Computed values

Calculations on LiMnNiSi [F-43m] with a learned potential, on a structure that the potential relaxed and DFT didn't yield a volume after relaxation with a machine-learning interatomic potential instead of DFT of 11.78 Å³ per atom, an energy of formation ΔE_f from a machine-learned interatomic potential at the geometry optimized with that potential rather than DFT of -0.328 eV per atom and a MLIP energy above competing phases (MLIP-relaxed structure, no DFT relaxation) of 57 meV atom⁻¹.